compound; space group; theory; calculated band gap [eV]
Sc2TiGaO; P4/mmm; LDA+U+SOC; 0.0